[HSE06+D3] Hf₂ZrTiS₈ in Pm, #6, free-standing 2D crystal, 1L: E_vac − E_CBM = 5.29 eV
[TM] (100) HgZnS₂ surface in Pna2₁, #33, t_film = 10.2 Å: E_vac − E_CBM = 4.46 eV
[DFT (PBEsol)] Rh₃In in Pmmn, #59: formation enthalpy = -0.13 eV/atom
[hybrid DFT (HSE06)] MgZnHg₂STe₃ in Amm2, #38: volume per atom = 30.7 Å³/atom
[DFT (PBEsol)] tetragonal strontium titanium trioxide, point defect Rh_Ti, 1 of 8 replaced (remark: doubtful: the cell isn't fully relaxed): cell spin magnetic moment = 1.002 Bohr magnetons, largest on-site spin moment = 0.538 Bohr magnetons
[HSE12s] ScNi2Al2 in P4/nmm, (100) surface, 5.7 Å film: N(E) within ~0.2 eV of EF = 0.534 states/eV per atom
[hybrid DFT (HSE06)] TiPd₆Bi in P4/mmm, #123, point defect V_Pd (q = 0) (next to 8 Pd and 4 Ti), 32-atom cell, chemical potentials of the pure elements (remark: doubtful: it includes the strain energy of another functional's geometry): energy of formation = 2.00 eV
[r²SCAN+SOC] (001) NbMo₂ surface in I4/mmm, #139, t_film = 4.8 Å: N(E) within ~0.2 eV of EF = 1.983 states/eV per atom
[r²SCAN+SOC] Lu2Ni2In in P4/mbm, Mg substituting for In, 1 in 6: N(E) within ~0.4 eV of EF = 0.654 states/eV per atom
[hybrid DFT (HSE06)] copper iron diselenide in P4̄2m, #111, point defect Pt_Cu (6-fold site), 1 of 8 replaced: calculated energy separation between the highest filled and lowest empty states = 0.000 eV
[DFT (PBEsol)] Sr₅Ga₅Bi in P6̄m2, #187: N(E) within ~0.4 eV of EF = 0.343 states/eV per atom
[PBEsol+U] (100) CrBO₄ surface in I4̄, #82, t_film = 4.6 Å: largest on-site spin moment = 1.291 Bohr magnetons
[vdW-DF3-opt2] ZrRhCuIn, (110) film, about 9 Å thick, with Au for the outermost Cu: work function φ = 4.35 eV
[DFT (r2SCAN)] ScZrTi₂P₂ in I4mm, #107, point defect Cl_P (next to 4 Sc, 4 Ti and 1 Zr), 1 of 10 replaced: a = 3.704 angstrom, c = 14.45 angstrom, average nearest-neighbor distance at the 9-coordinate dopant site = 2.736 angstrom, relative change in volume per atom = 0.024 %
[B3PW91] InGa₂AlSe₄ in P3m1, #156: calculated max. energy gap near EF = 1.963 eV, calculated energy separation between the highest filled and lowest empty states = 1.963 eV
[mTASK] (101̄0) Sc₃NiAu₂ surface in P3̄m1, #164, t_film = 8.0 Å: N(E) within ~0.2 eV of EF = 0.559 states/eV per atom
[DFT (r2SCAN)] (001) rubidium permanganate surface in Pnma, #62, t_film = 3.8 Å: E_vac − E_CBM = 5.22 eV
[DFT (PBEsol)] AuCu₅Sn₃Bi₃ in P3m1, #156, point defect V_Cu (q = 0) (site 4 of 5), 36-atom cell, chemical potentials of the pure elements: energy of formation = 0.42 eV
[WC] Sr₂LaInTe₄ in P2/m, #10, point defect V_Sr (q = 0) (site 1 of 2), 32-atom cell, chemical potentials of the pure elements (remark: doubtful: it includes the strain energy of another functional's geometry): energy of formation = 4.49 eV
[optB88-vdW] (010) Y₇Pt₂Se₂ surface in Imm2, #44, t_film = 7.5 Å (remark: doubtful: it includes the strain energy of another functional's geometry): surface formation energy = 1.56 J/m²
[DFT (LDA)] scheelite-type BaWO4 in I41/a, (001) surface, 9.4 Å film (remark: doubtful: it includes the strain energy of another functional's geometry): surface formation energy = 0.52 J/m²
[mBEEF] KTlCl2 in R3m, (11-20) surface, 8.7 Å film: calculated E_gap = 4.34 eV
[DFT (r2SCAN)] Ta₃Pt₄ in I4/mmm, #139: a = 3.365 angstrom, c = 20.37 angstrom, ρ_calc = 19.05 g cm⁻³, nearest-neighbor distance averaged over all atoms = 2.719 angstrom, minimum nearest-neighbour distance = 2.698 angstrom
[HISS] Sn₂GeSi₂ in C2/m, #12, point defect Al_Ge, 1 of 6 replaced: N(E) within ~0.4 eV of EF = 0.087 states/eV per atom